First-principles data

* diamond cubic silicon, iron interstitial defect (Fe(i)), charge +1, spin 3/2, about C3v symmetry, nucleus: Fe with 10 Si at 2.42 to 2.80 Å, part of the defect and with the most spin: PBEsol on HSE06 geometries Voronoi spin population of the atom 2.058 electrons
* 4H-silicon carbide, hydrogen interstitial defect (H(i)), 4H polytype, charge 0, spin 1/2, about C3v symmetry, nucleus: Si with 4 C at 1.89 to 1.91 Å and 1 H at 1.94 Å, 1.94 Å from the atom with the most spin, mean of 3 alike: r2SCAN on HSE06 geometries (remark: this charge is never the stable one) Voronoi spin population of the atom 0.013 electrons